Relaxed structures from a DFT study of Al substituting for Si at the coincidence interface of tetragonal WSi2(110) with Si-terminated 3C-SiC(111)

They can include metastable forms and reference structures, such as a clean host or a free molecule. Learned potentials proposed many of the starting structures, and made any amorphous part.

A periodic cell (AlC36Si83W24), relaxed in r2SCAN with the first 30 atoms held:
144
Lattice="9.0288 0 0 4.4595 7.8506 0 -0.4558 -0.2653 24.1476" pbc="T T T"
Si -0.055 -0.036 20.827
Si 7.448 2.585 20.827
Si 1.467 2.605 20.884
Si 4.468 2.589 20.877
Si 2.936 5.221 20.877
Si 5.922 5.197 20.877
Si 2.953 -0.04 21.004
Si 5.972 -0.029 20.993
Si 8.93 5.203 21.004
C 8.975 1.719 21.373
C 4.418 4.322 21.438
C 2.96 1.753 21.627
C 5.986 1.76 21.574
C 7.391 4.273 21.568
C 10.493 4.323 21.627
C 5.844 6.931 21.568
C 8.92 6.942 21.581
C 11.993 6.951 21.574
Si 8.912 1.683 23.246
Si 4.374 4.296 23.319
Si 4.36 1.635 23.593
W 6.633 2.965 23.634
Si 11.082 5.598 23.593
W 4.332 6.918 23.634
Si 2.108 0.339 23.692
Si 6.671 0.378 23.738
W 2.113 2.98 23.669
Si 8.842 4.28 23.692
Si 6.616 5.601 23.697
W 8.863 6.909 23.809
Si 5.956 2.607 1.727
Si 10.48 2.595 1.695
Si 3.676 3.889 1.693
Si 8.195 3.87 1.748
Si 3.687 6.506 1.727
Si 5.891 7.829 1.748
W 3.708 1.278 1.801
W 8.224 1.282 1.808
W 5.931 5.202 1.782
W 10.45 5.208 1.801
Si 8.181 6.512 1.811
Si 10.44 7.827 1.811
Si 2.586 0.629 4.029
Si 7.11 0.633 4.033
Si 4.825 1.93 4.034
Si 9.34 1.931 4.04
W 2.561 3.241 4.035
W 7.076 3.239 4.038
Si 4.81 4.55 4.015
Si 9.331 4.553 4.029
Si 7.046 5.852 4.023
Si 11.568 5.856 4.034
W 4.789 7.168 4.038
W 9.309 7.168 4.058
W 5.95 5.213 6.242
Si 1.454 -0.028 6.307
Si 5.97 -0.03 6.327
W 3.703 1.276 6.293
W 8.215 1.276 6.289
Si 1.439 2.587 6.315
Si 5.947 2.602 6.323
Si 3.663 3.882 6.304
Si 8.201 3.892 6.308
W 10.446 5.204 6.293
Si 3.678 6.5 6.323
Si 8.19 6.517 6.314
W 7.107 3.216 8.529
Al 4.774 4.529 8.52
Si 7.043 5.849 8.55
W 4.785 7.205 8.529
Si 2.583 0.623 8.606
Si 7.096 0.625 8.642
Si 4.812 1.923 8.618
Si 9.333 1.927 8.629
W 2.515 3.214 8.579
Si 9.325 4.552 8.606
Si 11.556 5.849 8.617
W 9.308 7.168 8.568
W 5.95 5.213 10.678
Si 1.451 -0.044 10.821
W 3.708 1.271 10.843
W 8.213 1.276 10.809
Si 5.962 2.644 10.833
Si 3.674 3.888 10.813
Si 8.186 3.897 10.822
W 10.443 5.21 10.842
Si 3.721 6.493 10.833
Si 8.162 6.501 10.856
Si 5.979 -0.025 11.031
Si 1.439 2.588 11.077
Si 5.954 5.216 13.18
Si -0.068 0.025 13.267
Si 3.038 0.052 13.292
Si 4.409 2.517 13.263
Si 7.494 2.544 13.267
Si 2.844 5.206 13.263
Si 9.052 5.231 13.292
Si 5.986 -0.02 13.369
Si 1.465 2.604 13.457
C 4.42 4.323 13.833
C 7.488 4.336 13.863
C 5.946 6.985 13.862
C 5.964 1.731 13.955
C 8.982 1.723 14.029
C 11.957 6.947 13.955
C 8.95 6.96 13.994
C 2.953 1.729 14.083
C 10.468 4.33 14.083
Si 5.962 1.724 15.84
Si 4.434 4.332 15.763
Si 7.471 4.34 15.794
Si 11.95 6.948 15.84
Si 5.941 6.969 15.794
Si 2.965 1.723 15.924
Si 8.978 1.721 15.899
Si 10.469 4.342 15.924
Si 8.943 6.956 15.867
C 5.949 3.478 16.43
C 4.44 6.071 16.43
C 1.459 0.838 16.515
C 4.476 0.839 16.53
C 7.462 0.839 16.485
C 2.964 3.476 16.513
C 8.955 3.47 16.515
C 7.438 6.08 16.477
C 10.447 6.093 16.53
Si 5.947 3.468 18.327
Si 4.431 6.074 18.327
Si 1.458 0.841 18.386
Si 4.467 0.829 18.415
Si 7.46 0.838 18.363
Si 2.956 3.471 18.375
Si 8.958 3.468 18.386
Si 7.439 6.08 18.389
Si 10.434 6.09 18.416
C -0.055 -0.04 18.962
C 1.458 2.599 19.005
C 4.456 2.579 19.004
C 7.445 2.587 18.962
C 2.922 5.216 19.004
C 5.934 5.204 18.991
C 2.948 -0.028 19.075
C 5.98 -0.024 19.081
C 8.938 5.193 19.075

A periodic cell (AlC36Si83W24), relaxed in r2SCAN with the first 30 atoms held:
144
Lattice="9.0288 0 0 4.4595 7.8506 0 -0.4558 -0.2653 24.1476" pbc="T T T"
Si -0.055 -0.036 20.827
Si 7.448 2.585 20.827
Si 1.467 2.605 20.884
Si 4.468 2.589 20.877
Si 2.936 5.221 20.877
Si 5.922 5.197 20.877
Si 2.953 -0.04 21.004
Si 5.972 -0.029 20.993
Si 8.93 5.203 21.004
C 8.975 1.719 21.373
C 4.418 4.322 21.438
C 2.96 1.753 21.627
C 5.986 1.76 21.574
C 7.391 4.273 21.568
C 10.493 4.323 21.627
C 5.844 6.931 21.568
C 8.92 6.942 21.581
C 11.993 6.951 21.574
Si 8.912 1.683 23.246
Si 4.374 4.296 23.319
Si 4.36 1.635 23.593
W 6.633 2.965 23.634
Si 11.082 5.598 23.593
W 4.332 6.918 23.634
Si 2.108 0.339 23.692
Si 6.671 0.378 23.738
W 2.113 2.98 23.669
Si 8.842 4.28 23.692
Si 6.616 5.601 23.697
W 8.863 6.909 23.809
Si 5.951 2.605 1.724
Si 10.475 2.593 1.693
Si 3.671 3.887 1.692
Si 8.19 3.867 1.746
Si 3.681 6.504 1.724
Si 5.885 7.827 1.745
W 3.703 1.275 1.801
W 8.218 1.279 1.81
W 5.926 5.2 1.784
W 10.444 5.205 1.801
Si 8.176 6.51 1.809
Si 10.434 7.824 1.81
Si 2.576 0.626 4.027
Si 7.1 0.629 4.029
Si 4.811 1.925 4.031
Si 9.329 1.927 4.036
W 2.55 3.236 4.032
W 7.064 3.237 4.039
Si 4.801 4.546 4.014
Si 9.322 4.548 4.027
Si 7.034 5.846 4.022
Si 11.556 5.849 4.031
W 4.781 7.16 4.039
W 9.297 7.163 4.06
Si 1.436 -0.038 6.305
Si 5.95 -0.039 6.324
W 3.687 1.272 6.296
W 8.202 1.271 6.291
Si 1.424 2.581 6.307
Si 5.939 2.581 6.301
Si 3.657 3.881 6.296
Si 8.181 3.885 6.305
W 5.917 5.196 6.274
W 10.432 5.195 6.296
Si 3.654 6.507 6.301
Si 8.177 6.511 6.311
W 2.539 3.231 8.539
W 7.051 3.23 8.519
Si 4.771 4.53 8.528
Si 7.047 5.854 8.541
W 4.767 7.155 8.519
Si 2.562 0.628 8.611
Si 7.078 0.618 8.62
Si 4.801 1.915 8.613
Si 9.31 1.917 8.628
Si 9.316 4.536 8.611
Si 11.541 5.848 8.612
W 9.288 7.159 8.568
W 5.911 5.194 10.639
Si 1.411 -0.055 10.805
W 8.151 1.243 10.785
Si 5.933 2.616 10.84
Si 3.647 3.877 10.806
Si 8.153 3.874 10.806
Si 3.68 6.486 10.839
W 3.708 1.261 10.861
W 10.431 5.223 10.859
Si 8.129 6.485 10.857
Si 5.948 -0.039 11.032
Al 1.4 2.57 10.951
Si -0.056 0.027 13.247
Si 7.503 2.551 13.247
Si 5.959 5.219 13.158
Si 3.057 0.056 13.293
Si 4.432 2.517 13.265
Si 2.856 5.224 13.264
Si 9.066 5.243 13.291
Si 5.999 -0.014 13.369
Si 1.519 2.632 13.516
C 4.429 4.327 13.824
C 7.499 4.343 13.846
C 5.958 6.989 13.847
C 5.986 1.736 13.959
C 9.013 1.74 13.984
C 8.965 6.967 14.005
C 11.973 6.961 13.958
C 2.989 1.728 14.105
C 10.487 4.358 14.103
Si 5.977 1.73 15.84
Si 4.444 4.337 15.76
Si 7.481 4.346 15.784
Si 5.952 6.972 15.785
Si 11.964 6.956 15.839
Si 2.987 1.727 15.942
Si 9 1.733 15.887
Si 10.484 4.357 15.941
Si 8.956 6.962 15.871
C 5.96 3.484 16.426
C 4.452 6.075 16.426
C 1.472 0.842 16.509
C 4.496 0.843 16.539
C 7.483 0.85 16.474
C 2.977 3.482 16.519
C 8.966 3.478 16.508
C 7.447 6.085 16.472
C 10.461 6.106 16.538
Si 5.954 3.472 18.326
Si 4.438 6.077 18.326
Si 1.464 0.843 18.385
Si 4.477 0.833 18.421
Si 7.472 0.844 18.36
Si 2.964 3.475 18.38
Si 8.964 3.471 18.384
Si 7.445 6.083 18.387
Si 10.442 6.096 18.42
C -0.048 -0.037 18.959
C 1.463 2.602 19.003
C 4.464 2.583 19.004
C 7.451 2.591 18.959
C 2.929 5.22 19.004
C 5.94 5.207 18.989
C 2.955 -0.025 19.072
C 5.99 -0.019 19.081
C 8.945 5.197 19.072

A slab (AlC36Si83W24, net moment 8.7 μB), relaxed in r2SCAN with the first 30 atoms held:
144
Lattice="9.0288 0 0 4.4595 7.8506 0 0 0 34.72" pbc="T T F"
Si 7.448 2.585 14.011
Si 13.433 7.814 14.011
Si 4.469 2.589 14.061
Si 10.497 2.604 14.068
Si 5.922 5.197 14.061
Si 11.966 5.221 14.061
Si 8.931 5.202 14.188
Si 7.412 7.81 14.188
Si 10.431 7.822 14.177
C 8.975 1.719 14.557
C 4.418 4.321 14.622
C 2.96 1.752 14.811
C 5.986 1.759 14.758
C 7.391 4.272 14.752
C 10.493 4.323 14.811
C 5.844 6.931 14.752
C 8.92 6.942 14.765
C 11.994 6.95 14.758
Si 8.912 1.682 16.43
Si 4.374 4.296 16.503
Si 4.36 1.635 16.777
W 6.633 2.964 16.818
Si 11.082 5.598 16.777
W 4.332 6.918 16.818
Si 2.108 0.339 16.876
Si 6.671 0.378 16.922
W 2.113 2.98 16.853
Si 8.843 4.28 16.876
Si 6.616 5.601 16.881
W 8.863 6.908 16.993
Si 4.46 2.591 6.5
Si 7.47 2.596 6.519
Si 10.482 2.596 6.518
Si 5.953 5.215 6.507
Si 8.957 5.214 6.513
Si 11.963 5.213 6.5
Si 7.436 7.828 6.513
Si 10.44 7.826 6.509
Si 13.454 7.827 6.519
C 2.962 1.72 7.138
C 5.965 1.719 7.133
C 8.978 1.72 7.139
C 4.445 4.337 7.113
C 7.456 4.34 7.141
C 10.465 4.34 7.138
C 5.935 6.954 7.141
C 8.941 6.954 7.145
C 11.948 6.952 7.133
Si 2.961 1.717 9.036
Si 5.96 1.715 9.032
Si 8.976 1.719 9.038
Si 4.443 4.336 9.01
Si 7.455 4.34 9.04
Si 10.463 4.34 9.036
Si 11.942 6.949 9.032
Si 5.934 6.952 9.04
Si 8.938 6.952 9.043
C 5.944 3.463 9.648
C 4.426 6.072 9.648
C 1.459 0.846 9.667
C 4.463 0.838 9.685
C 7.467 0.841 9.655
C 2.947 3.465 9.654
C 8.964 3.465 9.667
C 7.441 6.081 9.689
C 10.44 6.08 9.685
Si 7.463 0.839 11.543
Si 2.946 3.465 11.542
Si 5.946 3.46 11.534
Si 4.424 6.075 11.534
Si 1.458 0.847 11.559
Si 4.459 0.829 11.589
Si 8.964 3.464 11.559
Si 7.442 6.081 11.593
Si 10.431 6.082 11.589
C 7.451 2.586 12.139
C 13.436 7.815 12.139
C 4.448 2.577 12.179
C 10.484 2.597 12.177
C 5.932 5.203 12.176
C 11.945 5.209 12.179
C 10.436 7.824 12.243
C 8.94 5.187 12.251
C 7.405 7.825 12.251
Si 10.028 2.331 19.027
Si 3.223 3.625 19.024
W 3.255 1.014 19.135
W 7.769 1.017 19.142
Si 5.503 2.343 19.058
Si 7.741 3.605 19.079
W 5.479 4.939 19.119
W 9.996 4.943 19.135
Si 7.727 6.247 19.144
Si 12.263 6.242 19.058
Si 5.437 7.564 19.079
Si 9.985 7.561 19.142
Si 2.135 0.366 21.361
Si 6.658 0.37 21.359
Si 4.371 1.667 21.363
Si 8.89 1.669 21.368
W 2.112 2.979 21.372
W 6.624 2.979 21.379
Si 4.364 4.289 21.355
Si 8.881 4.289 21.361
Si 6.592 5.586 21.361
Si 11.117 5.591 21.363
W 4.341 6.901 21.379
W 8.855 6.903 21.398
W 3.254 1.016 23.634
W 7.771 1.017 23.632
Si 5.506 2.326 23.638
Si 10.02 2.326 23.633
Si 3.233 3.631 23.628
Si 7.75 3.633 23.642
W 5.485 4.941 23.636
W 9.999 4.941 23.634
Si 12.25 6.252 23.638
Si 5.466 7.557 23.642
Si 7.732 6.25 23.654
Si 9.977 7.556 23.655
Si 6.651 0.365 25.932
Si 4.372 1.67 25.929
Si 8.889 1.667 25.921
W 2.111 2.978 25.856
W 6.632 2.977 25.882
Si 4.366 4.29 25.912
Si 11.119 5.59 25.929
W 4.343 6.909 25.882
W 8.87 6.912 25.881
Si 2.147 0.359 25.952
Si 8.881 4.303 25.952
Si 6.601 5.591 25.959
W 7.765 1.014 28.062
W 3.245 1.083 28.082
W 5.434 4.911 28.07
W 10.053 4.899 28.082
Si 5.541 2.326 28.196
Si 10.029 2.331 28.182
Si 3.211 3.618 28.152
Si 7.708 3.624 28.232
Si 12.267 6.282 28.196
Si 5.437 7.525 28.232
Si 9.912 7.518 28.245
Al 7.739 6.253 28.353

A slab (AlC36Si83W24, net moment 8.7 μB), relaxed in r2SCAN with the first 30 atoms held:
144
Lattice="9.0288 0 0 4.4595 7.8506 0 0 0 34.72" pbc="T T F"
Si 7.448 2.585 14.011
Si 13.433 7.814 14.011
Si 4.469 2.589 14.061
Si 10.497 2.604 14.068
Si 5.922 5.197 14.061
Si 11.966 5.221 14.061
Si 8.931 5.202 14.188
Si 7.412 7.81 14.188
Si 10.431 7.822 14.177
C 8.975 1.719 14.557
C 4.418 4.321 14.622
C 2.96 1.752 14.811
C 5.986 1.759 14.758
C 7.391 4.272 14.752
C 10.493 4.323 14.811
C 5.844 6.931 14.752
C 8.92 6.942 14.765
C 11.994 6.95 14.758
Si 8.912 1.682 16.43
Si 4.374 4.296 16.503
Si 4.36 1.635 16.777
W 6.633 2.964 16.818
Si 11.082 5.598 16.777
W 4.332 6.918 16.818
Si 2.108 0.339 16.876
Si 6.671 0.378 16.922
W 2.113 2.98 16.853
Si 8.843 4.28 16.876
Si 6.616 5.601 16.881
W 8.863 6.908 16.993
Si 4.46 2.591 6.5
Si 7.47 2.596 6.519
Si 10.482 2.596 6.518
Si 5.953 5.215 6.507
Si 8.958 5.214 6.513
Si 11.963 5.213 6.5
Si 7.436 7.828 6.513
Si 10.44 7.827 6.509
Si 13.454 7.827 6.519
C 2.962 1.72 7.138
C 5.965 1.719 7.133
C 8.979 1.721 7.139
C 4.446 4.337 7.112
C 7.456 4.34 7.141
C 10.465 4.34 7.138
C 5.935 6.954 7.141
C 8.941 6.954 7.145
C 11.948 6.952 7.133
Si 2.961 1.718 9.036
Si 5.96 1.715 9.031
Si 8.976 1.719 9.038
Si 4.443 4.336 9.01
Si 7.455 4.34 9.04
Si 10.463 4.341 9.036
Si 11.943 6.949 9.031
Si 5.934 6.952 9.04
Si 8.938 6.952 9.043
C 5.945 3.463 9.648
C 4.426 6.072 9.648
C 1.459 0.846 9.667
C 4.463 0.838 9.685
C 7.467 0.841 9.655
C 2.947 3.465 9.654
C 8.964 3.465 9.667
C 7.441 6.081 9.689
C 10.44 6.081 9.685
Si 7.463 0.839 11.543
Si 2.947 3.465 11.542
Si 5.946 3.46 11.534
Si 4.424 6.075 11.534
Si 1.458 0.847 11.559
Si 4.459 0.829 11.589
Si 8.964 3.464 11.559
Si 7.442 6.081 11.593
Si 10.431 6.082 11.589
C 7.451 2.586 12.139
C 13.436 7.815 12.139
C 4.448 2.577 12.179
C 10.484 2.597 12.178
C 5.932 5.203 12.176
C 11.945 5.209 12.179
C 10.436 7.824 12.243
C 8.94 5.188 12.251
C 7.405 7.826 12.251
Si 10.026 2.33 19.028
Si 3.221 3.624 19.026
W 3.253 1.013 19.133
W 7.769 1.016 19.141
Si 5.502 2.342 19.058
Si 7.74 3.604 19.08
W 5.477 4.938 19.116
W 9.995 4.942 19.132
Si 7.725 6.246 19.145
Si 12.261 6.241 19.059
Si 5.435 7.564 19.08
Si 9.983 7.561 19.143
Si 2.131 0.364 21.36
Si 6.656 0.369 21.359
Si 4.37 1.667 21.364
Si 8.889 1.669 21.371
W 2.107 2.979 21.37
W 6.622 2.978 21.374
Si 4.36 4.286 21.355
Si 8.878 4.287 21.361
Si 6.59 5.584 21.363
Si 11.114 5.589 21.363
W 4.338 6.9 21.379
W 8.853 6.899 21.395
W 3.267 1.024 23.603
W 7.763 1.018 23.632
Si 5.5 2.323 23.642
Si 3.23 3.63 23.636
Si 7.744 3.629 23.637
W 5.479 4.933 23.631
W 9.992 4.936 23.629
Si 12.244 6.247 23.639
Si 5.455 7.552 23.65
Si 9.978 7.556 23.646
Si 10.027 2.314 23.653
Si 7.723 6.261 23.66
Al 2.117 0.353 25.935
Si 6.643 0.368 25.934
Si 4.338 1.646 25.945
Si 8.879 1.656 25.928
W 2.109 3.014 25.888
W 6.618 2.973 25.887
Si 4.363 4.281 25.932
Si 8.873 4.286 25.933
Si 6.587 5.589 25.929
Si 11.108 5.587 25.931
W 4.308 6.884 25.893
W 8.885 6.883 25.889
W 3.285 1.034 28.138
W 7.762 1.018 28.074
W 5.482 4.933 28.073
W 9.988 4.934 28.078
Si 5.536 2.344 28.221
Si 10.068 2.325 28.195
Si 3.198 3.627 28.217
Si 7.713 3.611 28.222
Si 7.758 6.293 28.196
Si 12.277 6.267 28.221
Si 5.429 7.536 28.216
Si 9.957 7.527 28.217

A slab (AlC36Si83W24, net moment 5.7 μB), relaxed in r2SCAN with the first 30 atoms held:
144
Lattice="9.0288 0 0 4.4595 7.8506 0 0 0 34.72" pbc="T T F"
Si 7.448 2.585 14.011
Si 13.433 7.814 14.011
Si 4.469 2.589 14.061
Si 10.497 2.604 14.068
Si 5.922 5.197 14.061
Si 11.966 5.221 14.061
Si 8.931 5.202 14.188
Si 7.412 7.81 14.188
Si 10.431 7.822 14.177
C 8.975 1.719 14.557
C 4.418 4.321 14.622
C 2.96 1.752 14.811
C 5.986 1.759 14.758
C 7.391 4.272 14.752
C 10.493 4.323 14.811
C 5.844 6.931 14.752
C 8.92 6.942 14.765
C 11.994 6.95 14.758
Si 8.912 1.682 16.43
Si 4.374 4.296 16.503
Si 4.36 1.635 16.777
W 6.633 2.964 16.818
Si 11.082 5.598 16.777
W 4.332 6.918 16.818
Si 2.108 0.339 16.876
Si 6.671 0.378 16.922
W 2.113 2.98 16.853
Si 8.843 4.28 16.876
Si 6.616 5.601 16.881
W 8.863 6.908 16.993
Al 8.937 6.952 4.788
Si 4.46 2.587 6.499
Si 7.468 2.597 6.522
Si 10.483 2.596 6.519
Si 5.955 5.216 6.507
Si 8.956 5.227 6.503
Si 11.96 5.215 6.499
Si 7.447 7.82 6.503
Si 10.43 7.82 6.498
Si 13.454 7.825 6.522
C 2.961 1.716 7.13
C 5.965 1.716 7.127
C 8.978 1.72 7.136
C 4.445 4.337 7.105
C 7.458 4.341 7.135
C 10.462 4.341 7.13
C 5.936 6.955 7.135
C 11.946 6.953 7.127
C 8.942 6.954 7.227
Si 2.962 1.716 9.032
Si 5.958 1.714 9.027
Si 8.976 1.719 9.039
Si 4.443 4.336 9.008
Si 7.455 4.342 9.036
Si 10.462 4.342 9.032
Si 11.94 6.949 9.027
Si 5.936 6.952 9.036
Si 8.938 6.952 9.071
C 2.946 3.465 9.649
C 5.945 3.463 9.645
C 4.426 6.073 9.644
C 1.459 0.846 9.665
C 4.462 0.843 9.695
C 7.466 0.841 9.653
C 8.964 3.465 9.665
C 7.438 6.079 9.699
C 10.444 6.078 9.695
Si 7.462 0.838 11.542
Si 2.947 3.465 11.54
Si 5.945 3.46 11.532
Si 4.424 6.074 11.532
Si 1.459 0.846 11.558
Si 4.459 0.832 11.592
Si 8.963 3.465 11.558
Si 7.439 6.08 11.596
Si 10.433 6.08 11.592
C 7.45 2.586 12.139
C 13.436 7.815 12.139
C 4.447 2.579 12.181
C 10.484 2.597 12.177
C 5.931 5.202 12.178
C 11.946 5.207 12.181
C 10.436 7.824 12.245
C 8.94 5.187 12.253
C 7.404 7.826 12.253
Si 10.028 2.332 19.027
Si 3.223 3.626 19.024
W 3.255 1.014 19.134
W 7.771 1.018 19.142
Si 5.504 2.343 19.059
Si 7.741 3.605 19.08
W 5.479 4.939 19.119
W 9.997 4.943 19.134
Si 7.727 6.247 19.144
Si 12.263 6.242 19.059
Si 5.437 7.565 19.08
Si 9.985 7.562 19.141
Si 2.136 0.367 21.361
Si 6.659 0.371 21.358
Si 4.372 1.668 21.364
Si 8.893 1.671 21.367
W 2.114 2.98 21.374
W 6.623 2.981 21.379
Si 4.364 4.29 21.358
Si 8.881 4.29 21.361
Si 6.591 5.586 21.361
Si 11.117 5.592 21.364
W 4.342 6.901 21.379
W 8.855 6.904 21.395
W 3.25 1.024 23.632
W 7.775 1.02 23.623
Si 5.504 2.327 23.637
Si 10.025 2.33 23.638
Si 3.234 3.632 23.641
Si 7.752 3.636 23.643
W 5.488 4.944 23.645
W 10.003 4.934 23.632
Si 7.733 6.251 23.642
Si 12.249 6.251 23.637
Si 5.468 7.559 23.643
Si 9.976 7.556 23.655
W 8.882 6.919 25.838
Si 6.642 0.361 25.908
Si 4.371 1.666 25.937
Si 8.9 1.675 25.907
W 2.116 2.981 25.886
W 6.63 2.973 25.872
Si 4.377 4.298 25.943
Si 11.115 5.592 25.937
W 4.338 6.91 25.872
Si 2.153 0.333 25.961
Si 8.861 4.322 25.961
Si 6.622 5.604 25.968
W 7.752 1.007 28.017
W 3.237 1.018 28.086
W 9.991 4.926 28.086
W 5.499 4.95 28.08
Si 5.548 2.317 28.192
Si 10 2.315 28.189
Si 3.217 3.623 28.182
Si 7.731 3.567 28.226
Si 12.263 6.294 28.192
Si 9.932 7.531 28.188
Si 5.398 7.574 28.226
